hexagonal CaPtBi2 [P-6m2] | PET-OMat-S (machine-learned potential) (remark: doubtful: the cell and its end members may not have kept one structure) | ΔE_mix vs. P63/mmc CaBi and P63/mmc PtBi: 153.8 meV per atom